| Formula | System | Theory | Remark | E<sub>B</sub>(O 1s) (adsorbate-free surface E<sub>vac</sub> = 0, calibrated to one experimental line) [eV] | O 1s chemical shift referenced to the substrate's own O 1s line [eV] |
|---|---|---|---|---|---|
| amorphous SiO<sub>2</sub> with a surface OH density of 4.1 nm⁻² | surface O atom (bonded to 2 Si, and to Al of the adsorbate; 1.0 Å below the adsorbate-free surface's top heavy atom) beside reacted AlHMe2 (split into C2H6Al (on O) and H (on Si)), adsorbed at a surface density of 0.69 × 10¹⁴ per cm² | PBEsol ΔSCF on r2SCAN+rVV10 geometries | its lab check passed, but had no case like this; one small patch, and a learned potential made the glass; the surface is metastable, as it has a lower form; other products may be lower | 539.12 | 0.96 |